First-principles data

- sodium tetrachloromercurate (Na₂HgCl₄) (#55): r²SCAN+rVV10 V/N 23.4 A^3/atom